Calculated properties

formula  functional  remark  energy penalty for substitutional occupancy by Sb relative to its most stable state there [eV]  relative energy of the substitutional Sb–vacancy pair on Ir sites, referenced to the most stable Sb state there [eV]  E(Sb interstitial or interstitialcy) − E(most stable Sb state there) [eV]
Sb diffusion along the Σ5 (210)[001] symmetric tilt grain boundary in fcc Ir  r2SCAN  this method missed its lab check  0.00  0.20  1.91